First-principles data

According to GGA-PBEsol, Sr2SnO4 (P21/c) (ε_[010] = +0.8%, uniaxial) has a conduction-band effective mass of 0.38 m_0.

According to HSE, VS (P63mc) (two-up, two-down spin sequence) has a calculated band gap of 0.00 eV.

According to GGA-PBEsol, Sc3Se2S (Immm) has a formation energy per atom of -1.78 eV per atom.

At the r²SCAN level, Sc2Ni9Ga (P4/mmm) shows an electronic density of states near the Fermi level (within about 0.4 eV) of 0.631 states/eV per atom, an electron spin polarization in an energy window around E_F of -51.38 % and a maximum local spin moment of 0.397 Bohr magnetons.